Computed values

compound	space group	system	theory	remark	result
Fe2Co3Ni3	P-4m2	-	DFT-PBEsol	-	electronic density of states near the Fermi level (within about 0.2 eV) 0.793 states/eV per atom; electron spin polarization in an energy window around EF -59.82 %; max. atomic spin moment ms 2.803 μB
VO2	Fm-3m	-	DFT-PBEsol	-	electronic density of states near the Fermi level (within about 0.2 eV) 0.654 states/eV per atom; average Fermi velocity 1.484 10⁵ m/s; electron spin polarization in an energy window around EF 100 %; max. atomic spin moment ms 1.112 μB
Ni3CuIn2	P-6m2	at 12 GPa	DFT-PBE	-	electronic density of states near the Fermi level (within about 0.2 eV) 0.483 states/eV per atom
TaPtSe2Te2	P2/m	-	r2SCAN+rVV10	doubtful: the average over energy may be far from the value at the Fermi level itself, and can even change the other way	electronic density of states near the Fermi level (within about 0.2 eV) 0.591 states/eV per atom